monoclinic In₇P₄As₃ (space group Cm), +1.2% (001) biaxial strain by PBEsol+D3(BJ) -> theoretical smallest direct gap 0.232 eV
tetragonal CaSrO₄ (calcium strontium oxide) (space group I422) by GGA-PBEsol -> theoretical smallest direct gap 3.066 eV
trigonal PbGeSi₂O₈ (space group P3) by r²SCAN -> theoretical smallest direct gap 2.499 eV
orthorhombic MgSnTa₂O₈ (magnesium tin tantalum oxide) (space group Amm2) by r2SCAN0 -> theoretical smallest direct gap 4.868 eV